Computed values

Within r2SCAN+rVV10, the reaction Mo(PhEt)2 → Mo(PhEt)* + PhEt (Mo(PhEt)2 = bis(ethylbenzene)molybdenum) on non-crystalline HfO2 with 6.7 surface OH groups per square nanometer (1.19 nm² cell) (remark: not checked against measurements; one patch of a glass that a learned potential made) is found to have a reaction energy (from the separated reactants to the adsorbed products) of -0.11 eV, a reaction energy (from the separated reactants to the separated products) of 0.69 eV and a desorption energy of the gaseous product of 0.80 eV.

The reaction Hf(NMe2)4 → Hf(NMe2)3* + NMe2* (Hf(NMe2)4 = tetrakis(dimethylamido)hafnium) at a full inhibitor layer of aniline (bound by aniline → C6H6N* + ½ H2; 3.5 per nm²) on W(110), with half a layer of O in threefold hollows (2×1) (1.70 nm² cell) was studied in rev-vdW-DF2//r2SCAN+rVV10 (remark: not checked against measurements; the inhibitors move aside, over an unknown barrier), where its reaction energy (from the separated reactants to the adsorbed products) equals 0.81 eV.

Within RPBE//r2SCAN+rVV10, the reaction N-H* + MoOCl4 → N-MoOCl3* + HCl on TiN(111) capped with a complete NH layer in place of the next N layer (0.93 nm² cell) (remark: not checked against measurements) is found to have a reaction energy (from the separated reactants to the separated products) of 0.26 eV and a reaction energy (from the separated reactants to the separated products, with the surface annealed) of -0.17 eV.

The reaction C4H12NOSi* + H2O → C4H13NOSi + OH* at a full inhibitor layer of bis(dimethylamino)dimethylsilane (bound by SiMe2(NMe2)2 + H* → SiC4H12N* + C2H7N; 2.0 per nm²) on amorphous MoO3 with an OH density of 4.1 nm⁻², as a model of native Mo oxide (1.46 nm² cell) was studied in rev-vdW-DF2//r2SCAN+rVV10 (remark: r2SCAN+rVV10 missed its lab check on layers' densities and losses; one patch of a glass that a learned potential made), where its reaction energy (from the separated reactants to the separated products) equals 0.76 eV.

Within optB88-vdW//r2SCAN+rVV10, the reaction MoF6 → MoF4* + F* + F* at a full inhibitor layer of bis(dimethylamino)dimethylsilane (bound by SiMe2(NMe2)2 → SiC6H17N2* + ½ H2; 2.0 per nm²), less one molecule per cell, on clean molybdenum (110) surface (1.54 nm² cell) (remark: not checked against measurements) is found to have a reaction energy (from the separated reactants to the adsorbed products) of -5.48 eV.

The reaction SiC4H10* + SiC4H9* + H* → Si2C4H11* + C4H9* at a full inhibitor layer of butylsilane (bound by SiH3(nBu) → SiC4H10* + H2; 6.3 per nm²) on clean ruthenium (0001) surface (1.57 nm² cell) was studied in rev-vdW-DF2//r2SCAN+rVV10 (remark: r2SCAN+rVV10 missed its lab check on layers' densities and losses; the products may lie far above their lowest places), where its reaction energy (to the adsorbed products) equals 1.89 eV.

The reaction Ru(EtCp)* + H2 → RuH(EtCp)* + H* (with that H on an atom that held the fragment) on amorphous Si3N4 with 4.3 NH2 and 4.3 NH per nm², carrying the product of N-H* + Ru(EtCp)(NC4H4) → N-Ru(EtCp)* + pyrrole (1.16 nm² cell) was studied in HSE06-D3(BJ)//r2SCAN+rVV10 (remark: not checked against measurements; its edge-sharing tetrahedra may be unusually reactive; one patch of a glass that a learned potential made; the precursor's own reaction is doubtful; the slab has a lower form), where its reaction energy (from the separated reactants to the adsorbed products) equals -0.38 eV.

The reaction RuH(PhEt)* + H2 → RuH2(PhEt·H)* on Si(100)-(2×1), with one H on each dimer atom, carrying the product of Ru(PhEt)(Et-chd) → Ru(PhEt)* + Et-chd (1.18 nm² cell) was studied in optB88-vdW//r2SCAN+rVV10 (remark: not checked against measurements; the path runs on past a lower product; the precursor's own reaction is doubtful), where its reaction energy (from the separated reactants to the adsorbed products) equals 1.14 eV.

The reaction Ru(EtCp)2 → RuC14H17* + H* (Ru(EtCp)2 = bis(ethylcyclopentadienyl)ruthenium) at a full inhibitor layer of aniline (bound by aniline → C6H6N* + H*; 1.4 per nm²), less one molecule per cell, on SiO2 (amorphous, dried, strained exposed Si, 1.4 free OH/nm²) (1.45 nm² cell) was studied in rev-vdW-DF2//r2SCAN+rVV10 (remark: not checked against measurements; one patch of a glass that a learned potential made; the slab has a lower form), where its reaction energy (from the separated reactants to the adsorbed products) equals -1.95 eV.

The reaction MoH2(C5H5)* + H2 → MoH3* + CpH on amorphous WO3 with 4.1 OH per nm² (a model of tungsten's native oxide), carrying the product of O-H* + MoCp2H2 → O-MoH2(C5H5)* + CpH (1.46 nm² cell) was studied in HSE06-D3(BJ)//r2SCAN+rVV10 (remark: not checked against measurements; one patch of a glass that a learned potential made), where its reaction energy (from the separated reactants to the separated products) equals 1.85 eV.

The reaction C4H10O3P* + H2O → BuPO3H2 + OH* at a full inhibitor layer of butylphosphonic acid (bound by BuPO3H2 → PC4H10O3* + ½ H2; 5.2 per nm²) on uncovered cubic TaN(100) in a distorted form (1.54 nm² cell) was studied in RPBE//r2SCAN+rVV10 (remark: r2SCAN+rVV10 missed its lab check on layers' densities and losses; other bonds change too; the ideal slab's distortion is peculiar to this cell; the reference surface relaxed to a lower form), where its reaction energy (from the separated reactants to the adsorbed products) equals 1.04 eV.

The reaction Ru(dmpd)2 → C14H21Ru* + H* (by C-H scission; Ru(dmpd)2 = bis(2,4-dimethylpentadienyl)ruthenium) on clean copper (111) surface (1.48 nm² cell) was studied in rev-vdW-DF2//r2SCAN+rVV10 (remark: not checked against measurements), where its reaction energy (from the separated reactants to the adsorbed products) equals -0.13 eV.

The reaction Si3H8 → SiH(SiH3)2* + H* on unpassivated, adsorbate-free p(2x2) Si0.5Ge0.5(100) with buckled surface dimers (1.22 nm² cell) was studied in rev-vdW-DF2//r2SCAN+rVV10 (remark: not checked against measurements; one random arrangement of the alloy), where its reaction energy (from the separated reactants to the adsorbed products) equals -2.10 eV.